First-principles data

1. Bi$_{2}$YO$_{6}$ [I4/mmm]: r2SCAN+rVV10 density 8.73 g/cm³, energy above competing phases 133 meV/atom, cohesive energy 4.73 eV/atom, states at Fermi level 0.25 per eV per atom
2. FeGe$_{16}$Si$_{6}$O$_{48}$P [C2]: HSEsol density 3.80 g/cm³, energy above competing phases 86 meV/atom
3. fcc Pt, non-spin-polarized: DFT-r2SCAN density 21.18 g/cm³, cohesive energy 5.68 eV/atom, states at Fermi level 1.916 per eV per atom [experiment: Pt (Fm-3m): density = 21.45 g/cm³ (pure); Pt (fcc, Fm-3m): cohesive energy = 5.84 eV per atom]
4. Pb$_{2}$GeO$_{4}$ [P4$_{2}$/mbc]: DFT-r2SCAN density 8.40 g/cm³, energy above competing phases 43 meV/atom, cohesive energy 4.48 eV/atom
5. NbO$_{5}$N [C2/c]: rev-vdW-DF2 density 3.47 g/cm³, energy above competing phases 21 meV/atom
6. Fe$_{4}$MnTe$_{4}$ [C2]: DFT-r2SCAN density 7.00 g/cm³, cohesive energy 3.53 eV/atom, states at Fermi level 0.104 per eV per atom
7. Sc$_{9}$Ge$_{11}$ [Pmmn]: DFT-r2SCAN density 5.25 g/cm³, energy above competing phases 30 meV/atom, cohesive energy 4.72 eV/atom, states at Fermi level 0.47 per eV per atom
8. Ti$_{2}$B$_{18}$O$_{7}$N$_{16}$ [P$\bar{3}$]: DFT-r2SCAN density 2.22 g/cm³, cohesive energy 6.81 eV/atom
9. YMgNi4 [F-43m]: DFT-r2SCAN density 6.90 g/cm³, energy above competing phases -41 meV/atom, cohesive energy 4.41 eV/atom, states at Fermi level 0.60 per eV per atom
10. AlN [Fm$\bar{3}$m]: r2SCAN+rVV10 density 4.17 g/cm³, energy above competing phases 145 meV/atom, cohesive energy 5.81 eV/atom [experiment: AlN (hexagonal, P63mc): cohesive energy = 5.8 eV per atom (atomization energy from thermochemical data at 298 K); AlN (wurtzite, P63mc): density = 3.27 g/cm³ (ceramic)]
11. Bi$_{3}$In$_{3}$La$_{2}$ [Pmmm]: r2SCAN+rVV10 density 8.98 g/cm³, energy above competing phases 24 meV/atom, cohesive energy 3.64 eV/atom, states at Fermi level 0.45 per eV per atom
12. HgF$_{2}$·H$_{2}$O [P4/nmm]: r2SCAN+rVV10 density 7.09 g/cm³, cohesive energy 3.00 eV/atom
13. HgLi$_{4}$TeO$_{6}$ [C2]: DFT-r2SCAN density 6.02 g/cm³, energy above competing phases 65 meV/atom, cohesive energy 3.77 eV/atom
14. CuGaTeSe [I212121]: r2SCAN+rVV10 density 5.84 g/cm³, energy above competing phases 24 meV/atom, cohesive energy 3.51 eV/atom
15. Pb2Y4N3 [P-3m1]: DFT-r2SCAN density 7.70 g/cm³, cohesive energy 5.41 eV/atom, states at Fermi level 0.32 per eV per atom
16. m-NbLaO$_{4}$: r2SCAN+rVV10 density 5.94 g/cm³, energy above competing phases -84 meV/atom, cohesive energy 7.20 eV/atom [experiment: density = 5.906 g/cm³ (monoclinic, powder, X-ray density, XRD unit cell)]
17. CsMg4B3N6 [P-1]: DFT-r2SCAN density 2.59 g/cm³, energy above competing phases 23 meV/atom, cohesive energy 4.93 eV/atom
18. MnAs$_{2}$O$_{4}$ [P2$_{1}$/c]: r2SCAN+U+rVV10 density 4.26 g/cm³, energy above competing phases -26 meV/atom
19. Ir$_{2}$TbP [Pnma]: DFT-r2SCAN density 14.54 g/cm³, energy above competing phases 147 meV/atom, states at Fermi level 0.69 per eV per atom
20. VCu$_{3}$Te$_{3}$Se [R3m]: DFT-r2SCAN density 5.90 g/cm³, energy above competing phases 2 meV/atom, cohesive energy 3.58 eV/atom
21. K2LiV5O14·5H2O [P-1]: DFT-r2SCAN density 2.77 g/cm³, energy above competing phases 6 meV/atom, cohesive energy 4.74 eV/atom
22. HgY$_{2}$Se$_{2}$S$_{2}$ [P$\bar{3}$m1]: r2SCAN+rVV10 density 4.97 g/cm³, energy above competing phases 120 meV/atom, cohesive energy 4.63 eV/atom
23. NaP [P2$_{1}$2$_{1}$2$_{1}$]: DFT-r2SCAN density 2.12 g/cm³, energy above competing phases -21 meV/atom, cohesive energy 2.76 eV/atom
24. Fe3Ni4Sb4 [P-43m]: DFT-r2SCAN density 7.58 g/cm³, energy above competing phases 120 meV/atom, cohesive energy 3.96 eV/atom, states at Fermi level 0.30 per eV per atom